Computed values

crystal; space group; method; remark; result; experiment
La6RuSn2; P-62m; r²SCAN; -; "intraband plasma frequency 2.06 eV; square root of the mean-square Fermi velocity 2.09 ×10⁵ m/s; ρλ 27.7 ×10⁻¹⁶ Ω m²; lowest Drude plasma frequency 1.90 eV; ωp,max 2.35 eV; resistivity scaling figure of merit ρλ for the best axis 21.9 ×10⁻¹⁶ Ω m²"; -
monoclinic PtSnS4; #12; HSE06; -; calculated bandgap 1.95 eV; -
triclinic MnInCr2O6; #1; HSE06; -; calculated bandgap 2.60 eV; -
triclinic C28H30N4O2S2; #2; r2SCAN+rVV10 shifted to the HSE06 gap; -; "long-wavelength index of refraction 2.02; ion-clamped dielectric constant 4.09; birefringence in the long-wavelength limit 0.697; Δn at 589 nm 1.984; photon energy at which the direct absorption coefficient reaches 1 μm⁻¹ 1.68 eV; calculated onset–gap separation (E_onset − E_gap) 0.22 eV"; -
tetragonal TaNbVRu; #99; r²SCAN; metallic, and in good metals electrons carry most of the heat; "B/G 2.37; longitudinal wave speed cL 5.65 km/s; shear sound velocity 2.94 km/s; average speed of sound 3.28 km/s; θ_Debye 391 K; amorphous limit of the lattice thermal conductivity 1.0 W/(m K)"; -
K2CuTaSe4; Fddd; r2SCAN+rVV10; -; bulk elastic modulus 23 GPa; -
tetragonal LaSc2Pd9; #123; r²SCAN; -; "smallest palladium–palladium separation d_min 2.79 Å; shortest Sc–Pd bond length 2.79 Å; shortest La–Pd bond length 2.88 Å"; -
TiTaCrRu; P4mm; r²SCAN; -; "3d-projected electron count per Ti site in the occupied bands 2.8; band center ε_3d − EF of occupied Ti states -1.85 eV; 5d-projected electron count per Ta site in the occupied bands 3.9; band center ε_5d − EF of occupied Ta states -2.72 eV; 3d-projected electron count per Cr site in the occupied bands 5.2; band center ε_3d − EF of occupied Cr states -1.56 eV"; -
cubic Er4Ir7Ge6; #229; r²SCAN; -; "reflectance (λ = 450 nm) 50 %; reflectance (λ = 550 nm) 50 %; reflectance (λ = 633 nm) 47 %; reflectance (λ = 650 nm) 46 %"; -
rhombohedral CuAg4S2; #166; r²SCAN; -; "average Bader charge of Cu 0.37 e; average Bader charge of Ag 0.26 e; average Bader charge of S -0.71 e"; -
tetragonal TlAlF4; #123; r²SCAN; -; "shear modulus 32.1 GPa; modulus of elasticity in tension 83.5 GPa; Poisson coefficient 0.30; ρ 6.08 g/cm^3; B 65.9 GPa; elastic anisotropy index Aᵁ 1.9"; density 6.09 g/cm³ (tetragonal)
trigonal RbTlNiCl6; #149; r2SCAN+U+rVV10; -; "Vzz at the Ni nucleus 0.26 ×10²¹ V/m²; (Vxx − Vyy)/Vzz at the Ni site 0.00; size of the Ni NMR quadrupolar coupling CQ 1.02 MHz; position of the highest-frequency peak in the nickel NQR spectrum 0.512 MHz; Vzz at the Cl nucleus -11.7 ×10²¹ V/m²; (Vxx − Vyy)/Vzz at the Cl site 0.77"; -
YMo2Fe10; Immm; r2SCAN with spin–orbit coupling; -; spin contribution to the magnetization 1.52 T; YMo2Fe10 (ThMn12 type, I4/mmm): saturation moment per atom 1 μB (4.2 K)
triclinic ScIn2F6; #2; r²SCAN; -; "stiffness matrix element C45 8.1 GPa; stiffness matrix element C46 13.2 GPa; stiffness matrix element C56 21.1 GPa"; -
La6SiP2S3; C2/m; r2SCAN+rVV10; -; "imaginary dielectric function ε2 (interband only) at 3 eV 6.9; imaginary dielectric function ε2 (interband only) at 5 eV 6.9"; -
RhAgIn2; P4/mmm; r²SCAN; -; "5p-projected electron count per In site in the occupied bands 2.2; band center ε_5p − EF of occupied In states -3.98 eV"; -